First-principles data

La5Mg8Ge8 (space group C2/m) by r²SCAN => N(EF) 0.26 per eV per atom
Cs2KAg3As2 (space group R-3m) by r2SCAN+rVV10 shifted to the HSE06 gap => computed E_onset − Eg 0.28 eV, optical absorption edge at 10 μm⁻¹ (direct transitions only) 2.53 eV, α_direct at λ = 589 nm 0.00 per μm, ideal PCE at 0.5 μm absorber thickness (direct transitions only) 15.2 %
Mg4Pt7Ga6 (space group Im-3m) by r²SCAN => volume-normalised absorption cross-section of a small spherical particle in water over 400–700 nm 19 μm²/μm³, volume-normalised absorption cross-section of a small spherical particle in water over 700–1350 nm 5.8 μm²/μm³
Cu1 Ir1 Mg3 Pd1 Y3 (space group No. 174) by r²SCAN => nearest-neighbour bond length d(Mg–Cu) 2.69 Å, nearest-neighbour bond length d(Mg–Ir) 2.87 Å, nearest-neighbour bond length d(Mg–Pd) 2.87 Å, nearest-neighbour bond length d(Y–Ir) 2.92 Å
La-Pd-Zn compound La₂Pd₃Zn₂ (space group No. 12) by r²SCAN => formation energy per atom -0.67 eV atom⁻¹
Ca-Pb compound CaPb (space group No. 123) by r²SCAN => volume-normalised absorption cross-section of a small spherical particle in water over 400–700 nm 29 μm²/μm³, volume-normalised absorption cross-section of a small spherical particle in water over 700–1350 nm 3.0 μm²/μm³
MgP₂ (magnesium phosphide) (space group No. 33) by GW (G₀W₀@r2SCAN) => computed VBM–CBM gap 2.30 eV
Ca6 Cl2 I1 N3 (space group No. 164) by r²SCAN => electron effective mass m* 0.63 m_0